B2 SmCd | r²SCAN | reflectance (450 nm) 46 % | reflectance (550 nm) 50 % | reflectance (633 nm) 52 % | reflectance (650 nm) 53 %
YMg2Ru (space group Cmcm) | r²SCAN | permittivity at 633 nm (ε1) -2.0 | permittivity at 633 nm (ε2) 18
Ag5Os2Cl12 (space group P-1) | r2SCAN+rVV10 | mean Bader basin volume (Ag) 20.2 Å³ | mean Bader basin volume (Os) 16.0 Å³ | mean Bader basin volume (Cl) 26.5 Å³
CsGaHP3O10 (space group C2) | r2SCAN shifted to the HSE06 gap | refractive index at 589 nm (at 56° from c) 1.55 | refractive index at 589 nm (along b) 1.56 | refractive index at 589 nm (at 34° from a) 1.58
Y2Ag2Al3 (space group Cmcm) | r²SCAN | interband ε2 (0.5 eV) 80 | interband ε2 (0.75 eV) 41 | interband ε2 (1 eV) 22 | interband ε2 (1.25 eV) 19 | interband ε2 (1.5 eV) 19 | interband ε2 (2 eV) 17
Pd2Ag2Al (space group I4/mmm) | r²SCAN | mean Bader charge (Pd) -1.04 e | mean Bader charge (Ag) 0.04 e | mean Bader charge (Al) 2.00 e
RbPbCuCl6 (space group C2) | r2SCAN+rVV10 | hole mass (at 16° from [101]) 5.8 m_e | hole mass (at 19° from [10−1]) 11 m_e | hole mass (along b) 14 m_e
Ra2CdRuO6 (space group Fm-3m) | r²SCAN (remark: With all its spins parallel, the crystal lies 3.7 meV per spin above this order in r2SCAN, which is far more than in the model. So its spins don't follow the model, and none of these values can be relied on) | Curie Weiss temperature 79 K
Rb2KGaBr4 (space group P2/m) | r2SCAN+rVV10 | energy of formation -1.59 eV per atom
Ba2Pt4CuAs3 (space group P-4m2) | r²SCAN | interband ε2 (3 eV) 10 | interband ε2 (5 eV) 6.6
C20H16Cu2N4O21V8 (space group P-1) | r2SCAN+rVV10 | energy above hull 176 meV/atom | cohesive energy 5.51 eV/atom | density 2.46 g/cm³
CuHgSeBr (space group Pmma) | r2SCAN+rVV10 | electrons per atom (filled shells, Cu 3d) 9.8 | band centre from the valence band top (filled shells, Cu 3d) -1.42 eV | electrons per atom (filled shells, Hg 5d) 9.9 | band centre from the valence band top (filled shells, Hg 5d) -7.16 eV | electrons per atom (filled shells, Se 4p) 4.8 | band centre from the valence band top (filled shells, Se 4p) -3.65 eV
Sc2TaFe (space group P4mm) | r²SCAN | states at the Fermi level per eV per atom of its element (Sc 3d) 1.00 | states at the Fermi level per eV per atom of its element (Ta 5d) 0.87 | states at the Fermi level per eV per atom of its element (Fe 3d) 0.61
Ni14IrGe (space group Amm2) | r²SCAN | states at the Fermi level per eV per atom of its element (Ni 3d) 1.09 | states at the Fermi level per eV per atom of its element (Ir 5d) 0.66 | states at the Fermi level per eV per atom of its element (Ge 4s) 0.066 | states at the Fermi level per eV per atom of its element (Ge 4p) 0.18
LaZn2Sn2 (space group I4/mmm) | r²SCAN | interband ε2 (0.5 eV) 36 | interband ε2 (0.75 eV) 40 | interband ε2 (1 eV) 24 | interband ε2 (1.25 eV) 27 | interband ε2 (1.5 eV) 37 | interband ε2 (2 eV) 21
Sr2In7Ga (space group P-4m2) | r²SCAN | field gradient Vzz (Sr) 1.35 ×10²¹ V/m² | field gradient's asymmetry (Sr) 0.12 | quadrupole coupling size (Sr) 9.96 MHz | highest NQR line (Sr) 1.66 MHz | field gradient Vzz (Ga) -6.00 ×10²¹ V/m² | field gradient's asymmetry (Ga) 0.00